Computed values

Compound; Space group; Case; Method; Result
PbCu2SiS4; Pmn21; (110) surface, against: CdTe; band alignment (HSE06, as a correction to r2SCAN+rVV10); "ΔE_c relative to CdTe (HSE06, most stable surface) 1.36 eV; HSE06 hole injection barrier from CdTe at the lowest-energy surface -0.78 eV; HSE06 min(CBO, VBO) vs. CdTe -0.78 eV"
CuAlSiSe₄; I222, No. 23; -; HSE06+D3; net spin moment 0.00 μ_B/atom
SrO₂; I4/mmm, No. 139; -; DFT (r2SCAN); calculated smallest valence-to-conduction band separation at the same k-point 3.48 eV
LaTh2GaAs2; Imm2; -; DFT (r2SCAN); "theoretical density 8.01 g/cm³; energy of cohesion 5.34 eV/atom; density of states at the Fermi level 0.339 per eV per atom"
NiGe₂(110) slab; Fm3̄m, No. 225; no spin; r2SCAN+rVV10; vacuum work function 4.72 eV
LuScV₂O₈; I4̄m2, No. 119; -; DFT (r2SCAN); V/N 12.2 Å³/atom
H/Si₄/H slab with hole doping of 21×10¹² cm⁻²; -; -; VASP (PBE, rigid bands); "ΔE_g (Stark) -28 meV; gate bias (V_G) -1.85 V; capacitive equivalent oxide thickness (CET) 1.78 nm"
Sr(PF6)2; P-4m2; -; r2SCAN+rVV10; heat of formation -3.15 eV/atom